alpha-CaF2 / DFT (PBEsol) / conduction-band effective mass: 0.55 m₀